Calculated properties

SCAN predicts that LiFeS2O8 in C2/m (at 4 GPa) has a magnetic moment of 0.42 μB per atom.
optB88-vdW predicts that Mn2Ni4CdSi in R-3m has a magnetic moment of 0.95 μB per atom.
r²SCAN predicts that CsTiICl2 in P4/mmm has a magnetic moment of 0.40 μB per atom.
PW91 gives Co4N in Pm-3m (in the unit cell of Mn4N) a magnetic moment of 1.25 μB per atom.
GGA-PBE gives L21 Ru2FeSi a magnetic moment of 0.97 μB per atom.
GGA-PBEsol predicts that NbFe6Si6 in P6/mmm (in the unit cell of NbFe6Ge6) has a magnetic moment of 0.60 μB per atom.
GGA-PBEsol gives VCr3C4 in Pmmm a magnetic moment of 0.33 μB per atom.
GGA-PBEsol predicts that Ni in P6_3/mmc (initialized in the P63/mmc phase) has a magnetic moment of 0.61 μB per atom. In the lab, Ni (fcc, Fm-3m) shows a saturation moment per atom of 0.606 μB (0 K).